DFT results

We ran HSE06 hybrid DFT on Bi on Si's site next to interstitial C in diamond cubic Si in Fd-3m (net spin 1 μB at charge 0 and 0 μB at charge -1) (remark: such energies were too low in their lab check) and found that its vertical emission energy if radiative (electron capture at charge 0) is 0.25 eV, its vertical photoionization energy (electron release from charge -1) is 0.45 eV, its vertical emission energy if radiative (hole capture at charge -1) is 0.69 eV and its vertical photoionization energy (hole release from charge 0) is 0.89 eV.